| compound | case | functional | remark | result |
|---|---|---|---|---|
| 4-atom antimony cluster supported on β-Si3N4(10-10) bearing 4.5 NH2 and 4.5 NH per square nanometre | energetically best arrangement flat on the substrate | r2SCAN+rVV10 | - | shortest Sb-Sb distance in the cluster 2.73 Å; closest contact with a surface N atom 2.32 Å; qB(cluster) -0.10 e; net spin magnetisation of the cluster by Hirshfeld partitioning 0.0 Bohr magnetons; cluster–substrate binding energy excluding the relaxation of the detached cluster (positive = bound) 1.54 eV |
| a 2-atom Sb cluster on Co(0001) | lowest flat-lying form | RPBE | - | shortest Sb-Sb distance in the cluster 3.15 Å; closest contact with a surface Co atom 2.56 Å; qB(cluster) 0.15 e; net spin magnetisation of the cluster by Hirshfeld partitioning 0.2 Bohr magnetons; cluster–substrate binding energy excluding the relaxation of the detached cluster (positive = bound) 5.13 eV |
| a 4-atom Sb cluster on bare RuO2(110) | lowest flat-lying form | GGA-PBEsol | the slab's magnetism may be an artefact | shortest Sb-Sb distance in the cluster 2.93 Å; closest contact with a surface O atom 2.02 Å; qB(cluster) 2.58 e; net spin magnetisation of the cluster by Hirshfeld partitioning 0.0 Bohr magnetons; cluster–substrate binding energy excluding the relaxation of the detached cluster (positive = bound) 6.47 eV |
| a 6-atom Sb cluster on bare CoSi2(111), ending in a Si-Co-Si trilayer | lowest heaped or upright form | r2SCAN+rVV10 | - | shortest Sb-Sb distance in the cluster 2.81 Å; closest contact with a surface Si atom 2.46 Å; qB(cluster) 0.38 e; net spin magnetisation of the cluster by Hirshfeld partitioning 0.0 Bohr magnetons; cluster–substrate binding energy excluding the relaxation of the detached cluster (positive = bound) 11.81 eV |